Simulation summary

amorphous HfO₂ with 6.7 OH per 100 Å² of surface, HfCl4 adsorbed on a full inhibitor layer of isopropanol (bound by iPrOH + OH* → C3H7O* + H2O; 5.0 per nm²), slab cell with a surface area of 1.19 nm² by HSE06-D3(BJ)//r²SCAN+rVV10 (remark: not checked against measurements; one patch of a glass that a learned potential made) => molecular adsorption energy (negative if bound) -0.58 eV
clean TiN (100) facet, Mo(CO)6 adsorbed on a full inhibitor layer of octylphosphonic acid (bound by OctPO3H2 → PC8H18O3* + ½ H2; 5.0 per nm²), slab cell with a surface area of 1.78 nm² by rev-vdW-DF2//r²SCAN+rVV10 (remark: not checked against measurements; its electronic state is in doubt) => molecular adsorption energy (negative if bound) -0.32 eV